## gas-phase reaction AlH2(tBu) → AlH + isobutane
ωB97M(2)//PBE0-D3(BJ) results
remark: not checked against measurements
molar enthalpy of reaction, Δ_rH_m, at 298 K: 84.9 kJ/mol